Simulation summary

We ran HSE06 hybrid DFT on tetragonal NbWRu6Si4 (I4/mmm) (-0.5% strain applied along the [001] axis) and found that its N(E) within ~0.4 eV of EF is 0.346 states/eV per atom. When rhombohedral AlB6N4P3 (R3m) (-1.5% equibiaxial strain in (0001)) is calculated with AM05, the N(E) within ~0.4 eV of EF is 0.053 states/eV per atom. When monoclinic Ta4NiIr7 (C2/m) (+1% equibiaxial strain in (001)) is calculated with r2SCAN meta-GGA, the N(E) within ~0.4 eV of EF is 0.545 states/eV per atom, the strain energy is 4.515 meV atom⁻¹ and the ⟨σ∥⟩ (tension positive) is 4.781 GPa. We ran AM05 on tetragonal LuMnNiGe2 (I-4m2) and found that its N(E) within ~0.4 eV of EF is 0.818 states/eV per atom, its spin polarization near the Fermi level is -14.47 % and its maximum local spin moment is 1.734 Bohr magnetons. When Pt3O8 (R-3) is calculated with HSE06 hybrid DFT, the N(E) within ~0.4 eV of EF is 0.338 states/eV per atom. We ran rSCAN on GeC (Ama2) and found that its N(E) within ~0.4 eV of EF is 0.213 states/eV per atom. When Ti2MoZr6N3 (C2/m) (-2% uniaxial strain along [010]) is calculated with DFT (PBEsol), the N(E) within ~0.4 eV of EF is 0.729 states/eV per atom, the strain energy is 2.742 meV atom⁻¹ and the uniaxial tensile stress (negative in compression) is -2.540 GPa. When rhombohedral CdNSe3 (R-3) is calculated with r2SCAN meta-GGA, the N(E) within ~0.4 eV of EF is 0.195 states/eV per atom.